First-principles data

[DFT-HSE06] zinc-blende SiGe in F-43m, Sn on Ge's site next to a vacancy of Si, an ordered alloy, charge +1, spin 1/2, about Cs symmetry, nucleus: Si with 4 Ge at 2.40 Å, 6.09 Å from the atom with the most spin, mean of 2 alike (remark: sensitive to the k-mesh; the isotropic part lacks core polarization): weakest principal silicon-29 hyperfine coupling = -4.35 MHz, ²⁹Si hyperfine parameter A_2 (principal values ordered by magnitude) = -4.63 MHz, ²⁹Si principal hyperfine coupling constant of largest magnitude = -10.2 MHz
[DFT-HSE06] diamond cubic Si, platinum–sodium defect pair (Pt_Si–Na_i), charge 0, spin 1/2, about C1 symmetry, nucleus: Si with 4 Si at 2.33 to 2.36 Å, 3.96 Å from the atom with the most spin (remark: the ground state is unsure; the isotropic part lacks core polarization): weakest principal silicon-29 hyperfine coupling = -16.0 MHz, ²⁹Si hyperfine parameter A_2 (principal values ordered by magnitude) = -17.2 MHz, ²⁹Si principal hyperfine coupling constant of largest magnitude = -27.8 MHz
[DFT-HSE06] sinoite (Si2N2O), aluminum–aluminum defect pair (Al_Si–Al_Si), charge +1, spin 3/2, about C1 symmetry, nucleus: Si with 1 O at 1.61 Å and 3 N at 1.71 to 1.74 Å, 1.74 Å from the atom with the most spin, mean of 2 alike (remark: the isotropic part lacks core polarization): weakest principal silicon-29 hyperfine coupling = 8.74 MHz, ²⁹Si hyperfine parameter A_2 (principal values ordered by magnitude) = 9.17 MHz, ²⁹Si principal hyperfine coupling constant of largest magnitude = 9.61 MHz
[DFT-HSE06] 4H-SiC in P63mc, C on Si's site next to O on C's site, 4H polytype, charge +1, spin 1/2, on the hexagonal site of C and the quasi-cubic site of Si, about Cs symmetry, nucleus: Si with 4 C at 1.88 to 1.91 Å, 2.68 Å from the atom with the most spin (remark: the isotropic part lacks core polarization): weakest principal silicon-29 hyperfine coupling = -53.4 MHz, ²⁹Si hyperfine parameter A_2 (principal values ordered by magnitude) = -54.7 MHz, ²⁹Si principal hyperfine coupling constant of largest magnitude = -66.5 MHz